| Crystal | System | Method | Remark | Bader charge of Hf (ground state) [e] | Bader charge of Hf (with the core hole, counting its charge) [e] | Range of the initial-state Hf 4f7/2 shifts over the like atoms (highest less lowest) [eV] |
|---|---|---|---|---|---|---|
| monoclinic HfO₂(1̄11) hydroxylated to 2.3 bridged and 2.3 terminal OH groups/nm² | surface Hf atom (bonded to 6 O, and to F of the adsorbate; 1.5 Å below the adsorbate-free surface's top heavy atom; one of 2 alike) beside reacted XeF2 (split into Xe (on Hf) and 2 × F (on Hf)), θ = 0.76 nm⁻² | r2SCAN on r2SCAN+rVV10 geometries | other products may be lower | 2.71 | 2.88 | 0.20 |